Computed values

When a free-standing (011) film of 6 cation layers cut from polar orthorhombic (Pca21) HfO2 (polar axis c, 1×2 cell, with 1 × (O²⁻ added on the positive face and O²⁻ taken off on the negative face) per 74 Å² cell) is calculated with r²SCAN+rVV10 (remark: the same calculation in HSE06 missed its lab check; the k-mesh can miss a band edge), the bulk-based ionization potential (IP) of the positive polar face is 6.30 eV and the ionization energy from the bulk VBM at the negative polar surface is 6.96 eV.
When a C atom (bonded to 2 H, C and Ga, and to Al of the surface) of intact adsorbed GaEt3 on bare α-Al2O3(0001) (coverage 0.73 per nm²) is calculated with r²SCAN ΔSCF on r²SCAN+rVV10 geometries (remark: its lab check passed, but had no case like this; at best metastable, as a reacted form is lower), the EB(C 1s) (adsorbate-free surface E_vac = 0, calibrated to one experimental line) is 289.34 eV.
We ran ωB97X-D3(BJ) on gaseous SiH2(NH2)2 (name: diaminosilane) and found that its distance from the silicon centre to a ligand hydrogen atom is 1.490 angstrom, its distance from the silicon centre to a ligand nitrogen atom is 1.714 angstrom, its H–Si–H angle is 108 deg, its smallest H–Si–N bond angle is 104 deg, its ∠(H–Si–N)_max is 117 deg and its N–Si–N angle is 109 deg.
We ran transition-state theory on ωB97M-V//r²SCAN+rVV10 on the reaction O-H* + MoOCl4 → O-MoCl4(OH)* on a-MoO3 with 4.1 OH/nm² (Mo native oxide model) (surface cell area 1.46 nm², p = 10 Pa) (remark: r2SCAN+rVV10 missed its lab check on sticking probabilities; an upper limit; from a constrained structure, not a true saddle; one patch of a glass that a learned potential made; the product can fall back, so it assumes a further step that takes 1 s; with estimated vibrations) and found that its base-10 logarithm of the per-site net rate in s⁻¹ at 150 °C, assuming no competing reactions is -17.1, its base-10 logarithm of the per-site net rate in s⁻¹ at 250 °C, assuming no competing reactions is -16.5, its base-10 logarithm of the per-site net rate in s⁻¹ at 350 °C, assuming no competing reactions is -16.0 and its base-10 logarithm of the per-site net rate in s⁻¹ at 450 °C, assuming no competing reactions is -15.7.
We ran r²SCAN on an O atom (bonded to 1 In, 1 Ga and 1 Zn; 2.93 Å from the defect) at an O vacancy (charge 0; the missing O was bonded to 1 Ga and 2 Zn; nearest metals Zn at 1.5 Å, Ga at 1.7 Å, Zn at 1.9 Å, Zn at 3.2 Å and Zn at 3.5 Å) in amorphous InGaZnO4 (cooled at 3 K/ps) (remark: such values missed their lab check; a learned potential made the glass) and found that its NQCC C_Q for ¹⁷O is 5.45 MHz and its EFG asymmetry parameter η is 0.40.
We ran rev-vdW-DF2 on r²SCAN+rVV10 geometries on one Ir atom on suspended graphene with a tetravacancy of one C and its three nearest neighbours, mono-H-terminated at all 6 rim atoms (remark: not checked against measurements; a trap on the path costs more to leave; leaving the opening costs more) and found that its trans-sheet penetration energy barrier measured from the as-landed position is 1.27 eV.
We ran PBEsol on rescaled r²SCAN geometries on hydrogen interstitial migration in titanium disilicide in Cmcm (remark: not checked against measurements) and found that its migration energy for three-dimensional diffusion excluding zero-point energy is 0.85 eV and its activation energy for three-dimensional migration including r2SCAN zero-point energy is 0.83 eV.
When an O atom (bonded to 3 In and 1 Zn; 3.08 Å from the defect) at an O vacancy holding two H (charge 0; as two H on metals; the missing O was bonded to 3 In and 1 Zn; nearest metals In at 1.9 Å, In at 2.5 Å, In at 2.5 Å, Zn at 2.6 Å and In at 3.6 Å) in a-InGaZnO (In:Ga:Zn = 5:1:3) is calculated with HSE06 on r²SCAN geometries (remark: such values missed their lab check; a learned potential made the glass), the NQCC C_Q for ¹⁷O is -3.37 MHz.
When the gas-phase reaction [LiF]2 → 2 LiF is calculated with a collision-limit estimate on CCSD(T)//PBE0-D3(BJ) (remark: not checked against measurements), the upper-bound log10 k(p→∞) at 200 °C, with k in s⁻¹ is -11.0, the upper-bound log10 k(p→∞) at 300 °C, with k in s⁻¹ is -6.2 and the upper-bound log10 k(p→∞) at 400 °C, with k in s⁻¹ is -2.8.
We ran r²SCAN on the Ni adatom on Al/Ni-terminated D513 Ni2Al3(01-11) (most stable bulk-truncated termination) (remark: this method missed its lab check on pure metals' adatoms; a lower form of the defect may exist; uses lower magnetic states in which it wasn't relaxed; this ideal face wouldn't be stable in equilibrium) and found that its diffusion barrier Em along [100] is 1.16 eV, its diffusion activation energy parallel to [100], including the defect formation energy, for the stoichiometric crystal at 300 °C is 2.50 eV, its migration barrier across [100] is 1.76 eV and its diffusion activation energy normal to [100], including the defect formation energy, for the stoichiometric crystal at 300 °C is 3.09 eV.
When indium impurity atoms dissolved in titanium trialuminide in I4/mmm (chemical potentials bounded by the elemental phases or spontaneous vacancy formation, competing compounds not considered) is calculated with RPBE on r²SCAN geometries (remark: the same calculation in r2SCAN missed its lab check; this route is in doubt), the equilibrium Ea for Al-vacancy-assisted diffusion from the ground-state site, Ti-rich is 2.40 eV and the equilibrium activation energy Q for diffusion via Al vacancies in the Al-rich limit, measured from its lowest-energy site is 2.92 eV.
When ZrO2, polar orthorhombic phase (Pca21) ((011) film, equibiaxial strain -2% (tensile positive)) is calculated with r²SCAN (remark: not checked against measurements), the calculated bandgap is 4.45 eV.
When brookite TiO2 with 2 Y for Ti and 1 O vacancy in 8 formula units (lowest arrangement found, stress-free) is calculated with HSE06 on r²SCAN+rVV10 geometries (remark: the same calculation in r2SCAN+rVV10 missed its lab check; the brookite cell is partly reconstructed; these methods wrongly put other TiO2 phases below rutile; the brookite cell's phonons weren't tested), the E_rel (rutile reference) is -129.2 meV per formula unit.
We ran ωB97X-D3(BJ) on gaseous IrCp(NMe3) (name: (cyclopentadienyl)(trimethylamine)iridium) and found that its ZPVE is 5.661 eV.
We ran RPBE on off-center C_Al in ZrAl in Cmcm (remark: not checked against measurements) and found that its relative formation energy of C (most stable site = 0) under extreme Zr-rich conditions, at which a native defect forms at no energy cost is 1.40 eV, its relative formation energy of C (most stable site = 0) under extreme Al-rich conditions, at which a native defect forms at no energy cost is 2.58 eV and its relative formation energy of C (most stable site = 0) at chemical potentials midway between the two limits is 1.99 eV.
When Ba on C's site in 3C-SiC in F-43m (charge +4, no free-carrier scattering) is calculated with HSE06 (partly with r²SCAN force constants) + T-matrix and Boltzmann transport (remark: the same calculation in r2SCAN missed its lab check on dopants that give free carriers; the defect's scattering is probably a little low; rough, as it's largely extrapolated to long waves; from a small supercell, whose images affect the defect strongly), the phononic thermal conductivity at room temperature with 1 × 10²¹ defects per cubic centimetre is 37.0 W/(m·K).
When the reaction RuO(cymene)* → Ru(cymene)* + O* on Ru(10-15) (cymene: p-cymene) is calculated with RPBE//rev-vdW-DF2 (remark: this method puts whole depositions too far uphill; a bond is so stretched that an adsorbate may be little more than its pieces), the ΔE_rxn (species adsorbed separately) is -0.58 eV.
We ran r²SCAN+rVV10//rev-vdW-DF2 on CH3C(O)CHCCH2 adsorbed on Mo(321) (remark: the same calculation in rev-vdW-DF2 missed its lab check) and found that its energy of adsorption (negative = exothermic) is -5.11 eV and its formation energy referenced to gas-phase CH4, H2O and H2 is 3.00 eV.
We ran PBEsol + Boltzmann transport with a constant relaxation time on ScPdZn in Cmcm (r2SCAN structure, axes a < c < b) (remark: the same calculation in r2SCAN missed its lab check on Hall coefficients for a constant mean free path; the mean Hall coefficient's sign depends on the scattering that is assumed) and found that its ordinary Hall coefficient for B ∥ a and ωcτ ≪ 1 at 295 K (RH < 0 for electrons) is -0.374 ×10⁻¹⁰ m³/C, its normal Hall coefficient at 295 K (low field along b, negative for n-type conduction) is -0.138 ×10⁻¹⁰ m³/C, its ordinary part of the weak-field Hall coefficient at 295 K for H//c (RH < 0 if electron-like) is -0.611 ×10⁻¹⁰ m³/C and its 295 K ordinary Hall coeff. (low field, avg. over directions, − for electrons, + for holes) is -0.374 ×10⁻¹⁰ m³/C.
When an O atom (bonded to 2 In and 1 Ga; 3.80 Å from the defect) at an O vacancy (charge +2; the missing O was bonded to 3 In and 1 Ga; nearest metals In at 2.2 Å, Ga at 2.3 Å, In at 2.5 Å, In at 2.6 Å and Ga at 3.8 Å) in amorphous In-Ga-O with In:Ga = 1:1 is calculated with LAK on r²SCAN geometries (remark: such values missed their lab check; a learned potential made the glass; the sign means little, as η is near 1), the NQCC C_Q for ¹⁷O is 5.60 MHz.
We ran r²SCAN + spin-orbit coupling + Boltzmann transport with a constant relaxation time on YRuGa3 in Pm-3m (at the r2SCAN equilibrium geometry) (remark: the same calculation in r2SCAN missed its lab check on Hall coefficients for a constant mean free path; the mean Hall coefficient's sign depends on the scattering that is assumed) and found that its ordinary Hall effect (OHE) coefficient at 295 K (weak field, negative for electrons) is -1.20 ×10⁻¹⁰ m³/C.
We ran rev-vdW-DF2 on the band of the antisymmetric deformation of CH3 bonded to Si (2 modes per cell) at the reacting site after the step SiH3CH3(g) → SiH2CH3* + H* (at neighbouring atoms of two dimers in one row (bare Ge and bare Ge)) on Si(001)-2×1 surface without adsorbates (simulation cell of 2.4 nm²) (remark: not checked against measurements; the product may have lower forms) and found that its IR intensity per cell from the dynamic dipole normal to the surface is 0.1 km/mol.
When the reaction O-[C6H11]* + MoCl5 → O-MoCl4* + [C6H11]Cl at a full inhibitor layer of 3-hexyne (bound by hexyne + H* → C6H11*; 2.7 per nm²) on amorphous TiO2 film surface with an areal OH density of 4.1/nm² (supercell area of 1.46 nm²) is calculated with r²SCAN+rVV10 (remark: an unconfirmed saddle; one patch of a glass that a learned potential made), the d(C–Cl) of the reacting pair at the TS is 1.70 angstrom, the d(Mo–O) of the reacting pair at the TS is 1.92 angstrom, the d(C–O) of the reacting pair at the TS is 2.18 angstrom and the d(Mo–Cl) of the reacting pair at the TS is 3.52 angstrom.
We ran GGA-PBEsol on the band of the bend of GeH bonded to three Ge (6 modes per cell) at the reacting site before the step O-H* + HfCl4 → O-HfCl3* + HCl on Ge(100)-(2×1) surface made up of H–Ge–Ge–OH dimers with all OH groups on one side of the row (simulation cell of 1.3 nm²) and found that its ω_harm (intensity-weighted mean) is 519 cm⁻¹.
When the reaction Sr* + 2 F* + Si(CH3)3(OCH3)(g) → Sr vacancy + SrF(OCH3)(g) + SiF(CH3)3(g) at a top Sr atom (originally bonded to 7 F) on SrF2 (111) (cell area 1.29 nm²) is calculated with r²SCAN+rVV10 (remark: this method missed its lab check on which materials etch), the energy of the overall reaction per atom removed is 6.96 eV.
When the titanium–silver neutral-atom pair in isolation (putative electronic ground state) is calculated with scalar-relativistic r²SCAN, the HOMO level at 0.25 Å separation is -1.88 eV, the HOMO level at 0.3 Å separation is -3.69 eV, the HOMO level at 0.35 Å separation is -3.44 eV, the HOMO level at 0.4 Å separation is -3.19 eV, the HOMO level at 0.45 Å separation is -3.00 eV and the HOMO level at 0.5 Å separation is -2.68 eV.
We ran r²SCAN + T-matrix and Boltzmann transport on yttrium incorporated on the aluminum sublattice (Y_Al) in cubic aluminium phosphide (defect conc. 1E20/cm³, charge 0) (remark: this method missed its lab check) and found that its lattice thermal conductivity at room temperature with a boundary scattering length of 20 nm is 11.1 W/(m·K), its lattice thermal conductivity at room temperature with a boundary scattering length of 100 nm is 21.2 W/(m·K) and its lattice thermal conductivity at room temperature with a boundary scattering length of 1000 nm is 31.5 W/(m·K).
When lithium incorporated on the indium sublattice (Li_In) in indium(III) arsenide is calculated with DD-RSH-CAM (remark: a further charge may be stable; this method missed its lab check), the highest stable charge state is 0.00 e and the lower end of the stable charge-state range is -2 e.
When single Al atom on suspended 1H-MoS2 monolayer with a nearest opposite-face pair of S vacancies at 4% biaxial tension is calculated with r²SCAN+rVV10 (remark: not checked against measurements), the trans-sheet penetration energy barrier measured from the as-landed position is 1.32 eV.
When an O atom (bonded to 3 In and 1 Zn; 3.17 Å from the defect) at an O vacancy (charge 0; the missing O was bonded to 3 In and 2 Zn; nearest metals In at 1.5 Å, Zn at 2.2 Å, Zn at 2.3 Å, In at 2.6 Å and In at 2.6 Å) in amorphous In-Zn oxide (In:Zn = 1:5) is calculated with HSE06 on r²SCAN geometries (remark: such values missed their lab check; a learned potential made the glass), the NQCC C_Q for ¹⁷O is 2.75 MHz.
We ran PBEsol ΔSCF on r²SCAN geometries on the fluorine-tin pair (F_O–Sn_Zn) in zinc(II) oxide (charge +1, atom: F with 3 Zn at 2.06 Å and 2 O at 2.64 to 2.65 Å, part of the defect) (remark: such values missed their lab check, which had only other elements) and found that its F 1s core-level binding energy shift relative to substitutional F on the O site in charge state +1 is -0.70 eV.
When cyclo[CH(SiI3)CHCHCHCH](ads) → C5H5(ads) + SiI3(ads) over Si-terminated NbSi2 (10-12) is calculated with rev-vdW-DF2 (remark: this method missed its lab check), the activation barrier relative to the adsorbed reactant is 0.78 eV and the transition-state energy referenced to the vapour-phase reactant is -0.80 eV.